Computed values

When a Zn atom (bonded to 4 O; 3.79 Å from the defect) at an O vacancy holding one H (charge -1; as H on metal; the missing O was bonded to 1 In, 1 Ga and 2 Zn; nearest metals Zn at 1.9 Å, Ga at 1.9 Å, In at 2.3 Å, Zn at 2.4 Å and Ga at 3.5 Å) in low-density a-InGaZnO₄ model with ρ = 5.53 g·cm⁻³ is calculated with HSE06 on r²SCAN geometries (remark: such values missed their lab check; a learned potential made the glass; it may ionize in a larger cell; metals trap two of the electrons, and in HSE06 such forms are almost never as stable as charge +1), the ⁶⁷Zn C_Q is 36.4 MHz.